Simulation summary

Q: What does LAK on r2SCAN geometries give for a Zn atom (bonded to 4 O; 2.53 Å from the defect) at interstitial H (charge -1; as H on metal; nearest metals Zn at 1.7 Å, Zn at 1.9 Å, In at 2.3 Å, Zn at 2.5 Å and Zn at 3.1 Å) in amorphous oxide with a metal composition of In:Ga:Zn = 5:1:6 (remark: such values missed their lab check; a learned potential made the glass; usually not the lowest form at this charge; includes a lasting rearrangement of the glass)?
A: The quadrupole coupling C_Q of ⁶⁷Zn is -16.9 MHz.

Q: What does PBEsol on r2SCAN geometries give for a recoiling O atom in InGaZnO4 (layered, Ga/Zn-ordered structure, axes b < a < c, bonded to 2 Ga and 2 Zn, 182-atom cell at 0 K, kicked along [-0.03 -1 -0.16], 44° from pointing at a bonded neighbour, on a line that passes 0.7 Å from the Ga atom 3.9 Å ahead, one trajectory after a recoil of 17.2 eV) (remark: not checked against measurements; may be off, as a trajectory didn't conserve energy well; may depend on the k-points and the cell's size)?
A: The potential energy over the perfect crystal's (at the trajectory's highest frame) is 11.17 eV.

Q: What does LAK on r2SCAN geometries give for an O atom (bonded to 3 In and 1 Zn; 2.97 Å from the defect) at interstitial H (charge -1; as a hydroxyl; nearest metals Zn at 2.4 Å, Zn at 2.6 Å, In at 2.7 Å, In at 2.8 Å and In at 2.8 Å) in amorphous InZnO_x (In/Zn = 2/1) (remark: such values missed their lab check; a learned potential made the glass; it may ionize in a larger cell; metals trap two of the electrons, and in HSE06 such forms are almost never as stable as charge +1)?
A: The quadrupole coupling C_Q of ¹⁷O is 2.47 MHz.

Q: What does r2SCAN+rVV10 give for one Cl atom on a suspended h-BN monolayer with a B-centred tetravacancy (the B and its three nearest neighbours removed) (at its landing spot on the sheet) (remark: bonds of the sheet break open)?
A: The distance from the sheet's mid-plane is 1.84 Å, the Bader charge of Cl is -0.73 e, the magnetic moment in the PAW sphere of Cl is 0.08 μB, the shortest distance from the guest Cl to the sheet's B is 1.84 Å, the largest displacement of an atom of the sheet is 0.58 Å and the net spin moment is 1 μB.